Calculated properties

Crystal	System	Theory	Remark	Orders of magnitude by which uptake on Mo(110) is faster than on ZrO₂ at 250 °C
clean Mo(110) vs. hydroxylated m-ZrO₂(1̄11) with 4.5 bridging OH/nm²	initial uptake of MoCl5 after the inhibitor pyridine (100 Pa; a full layer wherever it stays), precursor supplied at 10 Pa	transition-state theory on optB88-vdW//r2SCAN+rVV10 (no better than guessing on published processes)	r2SCAN+rVV10 missed its lab check on sticking probabilities; first steps on ideal surfaces, not a film's selectivity; this approach missed its lab check on selectivity; uptake on Mo(110) may be too high; uptake on ZrO2 may be too high	0.0